Simulation summary

Within ωB97M-V//ωB97X-D3(BJ), gaseous FeH(CO)3 (name: tricarbonylhydridoiron) (remark: a ground state's spin is unsure) is found to have an iron 3d content of the orbital containing the added electron in the relaxed negative ion of 42 %, a carbon 2p content of the orbital containing the added electron in the relaxed negative ion of 26 %, an oxygen 2p content of the orbital containing the added electron in the relaxed negative ion of 17 %, a hydrogen 1s content of the orbital containing the added electron in the relaxed negative ion of 8 % and a root-mean-square radius of the excess electron's orbital at the optimized anion geometry of 1.8 angstrom.